Calculated properties

Formula, System, Theory, Remark, Result
amorphous HfO2 bearing 6.7 fluorine atoms per square nanometer, "Cl atom (bonded to Ti; Cl-Ti 2.20 Å) of intact adsorbed TiCl4, coverage 0.84 per nm²", PBEsol ΔSCF on r²SCAN+rVV10 geometries, "not checked against measurements; one small patch, and a learned potential made the glass; the surface is metastable, as it has a lower form; a bond of the surface opens", Cl 2p3/2 core-level shift (CLS) from the line of Cl bound to Ti in gas-phase TiCl4 -2.28 eV
"isolated C atom on pristine Pnma-NiSi(010) (b < a, c)", -, rev-vdW-DF2, "the same calculation in r2SCAN+rVV10 missed its lab check on barriers; probably depends on the cell's size; the thin slab distorts; the surface is metastable, as it has a lower form", adatom migration barrier for hopping in the most favourable direction 1.091 eV